| Compound | Space group | Case | experiment | Theory | Remark | Result |
|---|---|---|---|---|---|---|
| stannite ZnCu2SiTe4 | I-42m, #121 | Sn incorporated on the Si sublattice, substitution level 1/4 | undoped ZnCu2SiTe4 (tetragonal, I-42m): band gap = 1.47 eV | DD-RSH-CAM | - | calculated maximum gap around the Fermi energy 0.930 eV; calculated HOMO-LUMO gap 0.930 eV |
| rhombohedral BiTlNaRb | R3m, #160 | - | - | LDA | - | calculated energy gap 0.37 eV |
| monoclinic Zn2Cu4Y3 (110) surface | C2/m, #12 | 11.6 Å slab | - | LDA | doubtful: it includes the strain energy of another functional's geometry | surface energy per unit area 1.48 J/m^2 |
| MnCoCdSi | P4mm | (110) surface, 3.9 Å film | - | r2SCAN+rVV10 | - | magnetization M 1.25 μB per atom |
| orthorhombic Cu7Pt3Co2 | Cmmm, #65 | - | - | r2SCAN+rVV10 | doubtful: it includes the strain energy of another functional's geometry | enthalpy of mixing ΔH_mix from the Cmmm end members Co5Cu7 and Pt5Cu7 -48.25 meV per atom |
| L12 zirconium trialuminide | - | Lu incorporated on the Zr sublattice, substitution level 1/8 | - | r2SCAN | - | substitution energy 0.23 eV |
| chalcopyrite magnesium germanium diarsenide | - | W incorporated on the Mg sublattice, substitution level 1/10 | - | r2SCAN | - | cell length a 5.904 Å; unit-cell parameter c 11.30 Å; average distance from the dopant site to its 4 nearest neighbors 2.425 Å; relative change in volume per atom -0.164 % |
| BiSbTe3 | - | sheet | - | PBEsol+D3 | - | ionisation energy 5.03 eV |